According to OFR2, neutral Ti on the Pt site in Ti<sub>2</sub>PtSi<sub>2</sub> (space group P4/mbm) (30-atom cell, from the pure elements) (remark: doubtful: it includes the strain energy of another functional's geometry) has an E<sub>f</sub> of 1.3 eV. According to PBEsol, a film, in (100) orientation, of BaPtGa<sub>3</sub> (about 11 Å thick, with Al for the outermost Ga) has an average nearest-neighbour interatomic distance of 2.677 Å, an out-of-plane distance between the outermost atoms of 9.271 Å and a distance from a substituted site to the nearest host atom in the film of 2.460 Å.